Formula, Symmetry, Functional, Incompressibility [GPa]
PbPtNb6, #210, r²SCAN, 186